{"compound": "amorphous In-Zn oxide (In:Zn = 1:1)", "system": "Zn atom (bonded to 3 O; 3.58 Å from the defect) at an O vacancy holding one H (charge +1; as H on metal; the missing O was bonded to 1 In and 2 Zn; nearest metals Zn at 1.8 Å, In at 2.1 Å, Zn at 2.4 Å, Zn at 3.4 Å and Zn at 3.5 Å)", "method": "HSE06 on r2SCAN geometries", "remark": "such values missed their lab check; a learned potential made the glass; the structure isn't a minimum in HSE06", "C_Q (e²qQ/h) of ⁶⁷Zn [MHz]": 51.3}